Relaxed structures from a DFT study of CH3CH2CH2 adsorbed on Si-terminated ZrSi2(021) (axes c < a < b)

They can include metastable forms and reference structures, such as a clean host or a free molecule. Learned potentials proposed many of the starting structures, and made any amorphous part.

A slab (C3H7Si36Zr18), relaxed in rev-vdW-DF2 with the first 30 atoms held:
64
Lattice="9.9472 0 0 -3.7619 9.2084 0 0 0 27.5" pbc="T T F"
Si 2.498 0.55 6
Si 4.559 3.619 6
Si 6.621 6.689 6
Si 7.399 1.712 6.352
Si -0.487 4.781 6.352
Si 1.575 7.851 6.352
Zr 9.669 0.187 7.045
Zr 1.783 3.256 7.045
Zr 3.845 6.326 7.045
Zr 4.782 1.242 7.301
Zr 6.844 4.311 7.301
Zr -1.041 7.381 7.301
Si -0.833 2.787 7.993
Si 1.229 5.856 7.993
Si 3.291 8.926 7.993
Si 2.007 0.879 8.345
Si 4.068 3.949 8.345
Si 6.13 7.018 8.345
Si 5.917 2.707 9.291
Si -1.969 5.777 9.291
Si 0.093 8.846 9.291
Si 8.756 0.8 9.642
Si 0.871 3.869 9.642
Si 2.932 6.939 9.642
Zr 3.141 2.345 10.335
Zr 5.202 5.414 10.335
Zr -2.683 8.484 10.335
Zr 6.14 0.33 10.591
Zr 8.202 3.4 10.591
Zr 0.316 6.469 10.591
Si 0.507 1.877 11.273
Si 2.567 4.957 11.262
Si 4.638 8.03 11.272
Si 5.426 3.037 11.646
Si -2.477 6.125 11.663
Si -0.422 9.185 11.662
Si 7.24 1.819 12.593
Si -0.645 4.891 12.585
Si 1.415 7.955 12.583
Si 2.256 2.91 13.004
Si 4.345 6.024 13.013
Si -3.541 9.071 13.001
Zr 4.578 1.363 13.631
Zr 6.649 4.456 13.638
Zr -1.247 7.521 13.646
Zr 1.678 5.552 13.823
Zr -0.383 2.482 13.861
Zr 3.747 8.624 13.858
Si 3.948 4.03 14.421
Si 1.827 0.983 14.548
Si 5.978 7.161 14.535
Si 7.034 1.952 14.93
Si -0.848 5.016 14.924
Si 1.225 8.09 14.923
H 2.054 5.077 15.962
C 3.034 4.519 16.066
H 2.692 3.551 16.48
H 4.183 6.26 16.669
H 5.792 4.336 16.825
C 3.853 5.301 17.105
C 5.06 4.53 17.628
H 3.186 5.559 17.947
H 4.764 3.553 18.043
H 5.577 5.096 18.416

A slab (C3H7Si36Zr18), relaxed in rev-vdW-DF2 with the first 30 atoms held:
64
Lattice="9.9472 0 0 -3.7619 9.2084 0 0 0 27.5" pbc="T T F"
Si 2.498 0.55 6
Si 4.559 3.619 6
Si 6.621 6.689 6
Si 7.399 1.712 6.352
Si -0.487 4.781 6.352
Si 1.575 7.851 6.352
Zr 9.669 0.187 7.045
Zr 1.783 3.256 7.045
Zr 3.845 6.326 7.045
Zr 4.782 1.242 7.301
Zr 6.844 4.311 7.301
Zr -1.041 7.381 7.301
Si -0.833 2.787 7.993
Si 1.229 5.856 7.993
Si 3.291 8.926 7.993
Si 2.007 0.879 8.345
Si 4.068 3.949 8.345
Si 6.13 7.018 8.345
Si 5.917 2.707 9.291
Si -1.969 5.777 9.291
Si 0.093 8.846 9.291
Si 8.756 0.8 9.642
Si 0.871 3.869 9.642
Si 2.932 6.939 9.642
Zr 3.141 2.345 10.335
Zr 5.202 5.414 10.335
Zr -2.683 8.484 10.335
Zr 6.14 0.33 10.591
Zr 8.202 3.4 10.591
Zr 0.316 6.469 10.591
Si 0.516 1.891 11.272
Si 2.568 4.947 11.273
Si 4.629 8.027 11.261
Si -2.46 6.106 11.646
Si 5.401 3.045 11.663
Si -0.415 9.195 11.662
Si 7.238 1.817 12.584
Si -0.646 4.888 12.595
Si 1.419 7.959 12.584
Si 2.272 2.917 13
Si 4.314 5.977 13.012
Si -3.541 9.091 12.999
Zr 4.575 1.379 13.647
Zr 6.637 4.435 13.634
Zr -1.23 7.525 13.632
Zr 3.741 8.624 13.823
Zr -0.38 2.484 13.861
Zr 1.68 5.547 13.861
Si 6.017 7.104 14.409
Si 1.843 1.006 14.546
Si 3.879 4.035 14.534
Si 7.047 1.956 14.923
Si -0.853 5.026 14.934
Si 1.222 8.083 14.925
H 4.25 8.326 15.978
C 5.223 7.747 16.054
H 5.923 8.513 16.435
H 4.309 5.883 16.684
C 4.963 6.664 17.11
H 5.918 6.166 17.349
H 3.352 7.697 18.148
C 4.327 7.236 18.376
H 4.967 8.008 18.83
H 4.159 6.449 19.125

A slab (C3H7Si36Zr18), relaxed in rev-vdW-DF2 with the first 30 atoms held:
64
Lattice="9.9472 0 0 -3.7619 9.2084 0 0 0 27.5" pbc="T T F"
Si 2.498 0.55 6
Si 4.559 3.619 6
Si 6.621 6.689 6
Si 7.399 1.712 6.352
Si -0.487 4.781 6.352
Si 1.575 7.851 6.352
Zr 9.669 0.187 7.045
Zr 1.783 3.256 7.045
Zr 3.845 6.326 7.045
Zr 4.782 1.242 7.301
Zr 6.844 4.311 7.301
Zr -1.041 7.381 7.301
Si -0.833 2.787 7.993
Si 1.229 5.856 7.993
Si 3.291 8.926 7.993
Si 2.007 0.879 8.345
Si 4.068 3.949 8.345
Si 6.13 7.018 8.345
Si 5.917 2.707 9.291
Si -1.969 5.777 9.291
Si 0.093 8.846 9.291
Si 8.756 0.8 9.642
Si 0.871 3.869 9.642
Si 2.932 6.939 9.642
Zr 3.141 2.345 10.335
Zr 5.202 5.414 10.335
Zr -2.683 8.484 10.335
Zr 6.14 0.33 10.591
Zr 8.202 3.4 10.591
Zr 0.316 6.469 10.591
Si 0.507 1.877 11.273
Si 2.567 4.957 11.262
Si 4.638 8.03 11.272
Si 5.426 3.037 11.646
Si -2.477 6.125 11.663
Si -0.422 9.185 11.662
Si 7.241 1.818 12.592
Si -0.645 4.891 12.585
Si 1.415 7.955 12.583
Si 2.256 2.91 13.005
Si 4.345 6.024 13.013
Si -3.541 9.071 13.001
Zr 4.578 1.363 13.631
Zr 6.649 4.456 13.637
Zr -1.247 7.521 13.646
Zr 1.679 5.553 13.823
Zr -0.382 2.482 13.861
Zr 3.747 8.624 13.858
Si 3.949 4.03 14.421
Si 1.827 0.983 14.548
Si 5.979 7.161 14.535
Si 7.034 1.952 14.93
Si -0.847 5.016 14.924
Si 1.226 8.09 14.923
H 2.064 5.09 15.964
C 3.039 4.521 16.067
H 2.688 3.557 16.478
H 4.203 6.251 16.674
H 5.796 4.314 16.826
C 3.865 5.294 17.108
C 5.065 4.511 17.629
H 4.761 3.536 18.041
H 3.2 5.556 17.951
H 5.587 5.071 18.418

A slab (C3H7Si36Zr18), relaxed in rev-vdW-DF2 with the first 30 atoms held:
64
Lattice="9.9472 0 0 -3.7619 9.2084 0 0 0 27.5" pbc="T T F"
Si 2.498 0.55 6
Si 4.559 3.619 6
Si 6.621 6.689 6
Si 7.399 1.712 6.352
Si -0.487 4.781 6.352
Si 1.575 7.851 6.352
Zr 9.669 0.187 7.045
Zr 1.783 3.256 7.045
Zr 3.845 6.326 7.045
Zr 4.782 1.242 7.301
Zr 6.844 4.311 7.301
Zr -1.041 7.381 7.301
Si -0.833 2.787 7.993
Si 1.229 5.856 7.993
Si 3.291 8.926 7.993
Si 2.007 0.879 8.345
Si 4.068 3.949 8.345
Si 6.13 7.018 8.345
Si 5.917 2.707 9.291
Si -1.969 5.777 9.291
Si 0.093 8.846 9.291
Si 8.756 0.8 9.642
Si 0.871 3.869 9.642
Si 2.932 6.939 9.642
Zr 3.141 2.345 10.335
Zr 5.202 5.414 10.335
Zr -2.683 8.484 10.335
Zr 6.14 0.33 10.591
Zr 8.202 3.4 10.591
Zr 0.316 6.469 10.591
Si 0.506 1.878 11.272
Si 2.568 4.957 11.262
Si 4.639 8.029 11.273
Si 5.426 3.037 11.646
Si -2.477 6.125 11.662
Si -0.422 9.185 11.663
Si 7.24 1.818 12.593
Si -0.644 4.889 12.583
Si 1.413 7.956 12.585
Si 2.252 2.908 13.013
Si 4.344 6.019 13.005
Si -3.551 9.055 13.001
Zr 4.575 1.368 13.637
Zr 6.654 4.455 13.631
Zr -1.249 7.518 13.646
Zr 1.68 5.554 13.823
Zr -0.381 2.478 13.858
Zr 3.743 8.623 13.861
Si 3.947 4.029 14.421
Si 1.817 0.965 14.534
Si 5.966 7.145 14.548
Si 7.038 1.959 14.93
Si -0.84 5.014 14.923
Si 1.222 8.096 14.924
H 2.257 5.377 15.964
C 3.148 4.684 16.067
H 3.911 5.368 16.482
H 1.973 2.959 16.667
H 4.363 2.198 16.818
C 2.736 3.626 17.104
C 3.907 2.8 17.623
H 2.245 4.144 17.948
H 4.7 3.443 18.039
H 3.58 2.105 18.409

A slab (C3H7Si36Zr18), relaxed in rev-vdW-DF2 with the first 30 atoms held:
64
Lattice="9.9472 0 0 -3.7619 9.2084 0 0 0 27.5" pbc="T T F"
Si 2.498 0.55 6
Si 4.559 3.619 6
Si 6.621 6.689 6
Si 7.399 1.712 6.352
Si -0.487 4.781 6.352
Si 1.575 7.851 6.352
Zr 9.669 0.187 7.045
Zr 1.783 3.256 7.045
Zr 3.845 6.326 7.045
Zr 4.782 1.242 7.301
Zr 6.844 4.311 7.301
Zr -1.041 7.381 7.301
Si -0.833 2.787 7.993
Si 1.229 5.856 7.993
Si 3.291 8.926 7.993
Si 2.007 0.879 8.345
Si 4.068 3.949 8.345
Si 6.13 7.018 8.345
Si 5.917 2.707 9.291
Si -1.969 5.777 9.291
Si 0.093 8.846 9.291
Si 8.756 0.8 9.642
Si 0.871 3.869 9.642
Si 2.932 6.939 9.642
Zr 3.141 2.345 10.335
Zr 5.202 5.414 10.335
Zr -2.683 8.484 10.335
Zr 6.14 0.33 10.591
Zr 8.202 3.4 10.591
Zr 0.316 6.469 10.591
Si 0.506 1.878 11.272
Si 2.568 4.957 11.262
Si 4.639 8.029 11.273
Si 5.426 3.037 11.646
Si -2.477 6.125 11.662
Si -0.422 9.185 11.663
Si 7.24 1.818 12.592
Si -0.644 4.889 12.583
Si 1.414 7.956 12.585
Si 2.252 2.908 13.013
Si 4.344 6.019 13.005
Si -3.551 9.056 13.001
Zr 4.575 1.368 13.637
Zr 6.654 4.455 13.631
Zr -1.249 7.518 13.646
Zr 1.68 5.554 13.822
Zr -0.381 2.478 13.858
Zr 3.743 8.623 13.861
Si 3.948 4.03 14.421
Si 1.818 0.966 14.535
Si 5.966 7.145 14.548
Si 7.038 1.959 14.929
Si -0.841 5.014 14.923
Si 1.221 8.096 14.924
H 2.246 5.365 15.964
C 3.147 4.685 16.067
H 3.903 5.381 16.475
H 2.001 2.945 16.679
H 4.403 2.225 16.833
C 2.753 3.628 17.111
C 3.94 2.826 17.633
H 4.722 3.485 18.043
H 2.255 4.143 17.952
H 3.626 2.132 18.426
